Crystal & Symmetry & Method & Remark & ΔE$_{mix}$ vs. C2/m PdGeS$_{3}$ and C2/m PdSiS$_{3}$ [meV per atom] \\
\hline
Pd$_{2}$SiGeS$_{6}$ & Cm & B3PW91 & doubtful: it includes the strain energy of another functional's geometry & 0.791 \\